First-principles data

| formula | space group | case | functional | remark | result |
|---|---|---|---|---|---|
| ZnGaNO | Pmc2<sub>1</sub> | on the lattice of ZnAlNO | HSE06 | - | calculated smallest valence-to-conduction band gap at the same k-point 2.941 eV |
| Rb<sub>2</sub>CaClI<sub>3</sub> | Immm | - | r2SCAN | doubtful | harmonic mean of the directional hole effective masses 1.565 mₑ |
| TiTa<sub>2</sub>C<sub>2</sub> | Immm | - | HSE06 | - | mean density of states in a window of roughly ±0.2 eV centred on E<sub>F</sub> 0.325 states/eV per atom; Voigt–Reuss–Hill shear modulus 131.6 GPa; isotropic Young's modulus in the Voigt–Reuss–Hill (VRH) scheme 333.7 GPa; Poisson's ratio ν<sub>H</sub> in the Hill approximation 0.268; longitudinal sound speed in the polycrystalline material 6.025 km s⁻¹; transverse elastic wave velocity in the polycrystal 3.394 km s⁻¹ |
| ordered Mg<sub>0.8</sub>Zn<sub>0.2</sub>S<sub>0.4</sub>Te<sub>0.6</sub> | R3m | - | PET-MAD-S 1.6 (machine-learned potential) | - | formation energy -1.17 eV per atom |
| YAlIn2N4 | P-42m | - | PET-OMat-S (machine-learned potential) | - | elastic constant C<sub>44</sub> 66.99 GPa; Poisson's ratio ν<sub>H</sub> in the Hill approximation 0.327; longitudinal sound speed in the polycrystalline material 5.950 km s⁻¹; transverse elastic wave velocity in the polycrystal 3.017 km s⁻¹; θ<sub>D</sub>^el 407.4 K |
| Tl3PS3 | R3m | - | GLLB-SC | - | harmonic mean of the directional hole effective masses 0.768 mₑ |
| MoNi<sub>6</sub>Al | P4/mmm | - | HISS | - | atomic volume 11.0 A^3/atom |
| Ca<sub>2</sub>Au | I4/mmm | - | HISS | doubtful | mean density of states in a window of roughly ±0.2 eV centred on E<sub>F</sub> 0.591 states/eV per atom; mean Fermi speed 6.021 10⁵ m/s |
| Cu2ZnSnS4 | I-4 | +3% uniaxial strain along [001], other dimensions held | evGW0@r2SCAN | - | calculated smallest valence-to-conduction band gap at the same k-point 0.931 eV |
| BaSrMg | F-43m | - | HSE06 | without LO-TO splitting | top zone-centre optical mode 140 cm^-1 |
| GaAl<sub>2</sub>B<sub>2</sub>P<sub>5</sub> | R3m | - | optB88-vdW | - | atomic volume 17.1 A^3/atom |
| CdSiPBi | I2<sub>1</sub>2<sub>1</sub>2<sub>1</sub> | +2.4% uniaxial strain along [010] | BEEF-vdW | without LO-TO splitting | top zone-centre optical mode 395 cm^-1 |
| ordered W<sub>0.75</sub>Mo<sub>0.25</sub> | R-3m | - | LDA | - | mean density of states in a window of roughly ±0.4 eV centred on E<sub>F</sub> 0.546 states/eV per atom |
| Ag<sub>2</sub>CuPS<sub>4</sub> | I-4 | - | r2SCAN+D3(BJ) | - | atomic volume 19.5 A^3/atom |
| VMo<sub>3</sub>Ga<sub>2</sub>C<sub>2</sub> | P3m1 | - | SevenNet-l3i5 (machine-learned potential) | without LO-TO splitting | top zone-centre optical mode 555 cm^-1 |
| Hf3S4Se2 | P3m1 | - | r2SCAN+D3(BJ) | - | formation energy -1.78 eV per atom |
| ordered Y<sub>2</sub>Si<sub>0.5</sub>Ge<sub>0.5</sub>S | I-4m2 | - | SCAN+rVV10 | - | formation energy -1.71 eV per atom |
| Cs<sub>4</sub>RbCuO<sub>2</sub>S | P4/mmm | - | PBEsol | without LO-TO splitting | top zone-centre optical mode 623 cm^-1 |
| TiSi<sub>4</sub>C<sub>5</sub> | I-4m2 | - | PET-OMAD-S (machine-learned potential) | - | formation energy -0.18 eV per atom |
| SrHg2Mg2 | I4/mmm | - | PBEsol | - | mean density of states in a window of roughly ±0.2 eV centred on E<sub>F</sub> 0.539 states/eV per atom; elastic constant C<sub>11</sub> 35.80 GPa; elastic constant C<sub>12</sub> 46.15 GPa; elastic constant C<sub>13</sub> 38.75 GPa; elastic constant C<sub>33</sub> 65.01 GPa; elastic constant C<sub>44</sub> 20.77 GPa |
| ordered RuRh<sub>2</sub>In<sub>2.5</sub>Ga<sub>0.5</sub> | I4mm | +2% uniaxial strain along [110] | PBEsol | - | atomic volume 15.8 A^3/atom |
| BaLaZn<sub>2</sub>Ge<sub>2</sub> | P-3m1 | - | HSE03 | - | calculated band gap 0.00 eV |
| CaTl<sub>2</sub>SnSe<sub>4</sub> | I-42m | - | BEEF-vdW | - | wavenumber of the lowest-lying optical phonon at the Brillouin zone centre (negative if imaginary) 21.13 cm^-1 |
| LiNbS<sub>3</sub> | R3c | - | PBEsol+DMFT | - | maximum long-time d-shell magnetic moment in the paramagnetic phase 0.064 μ_B; largest instantaneous d-shell moment m<sub>inst</sub> 1.630 μ_B |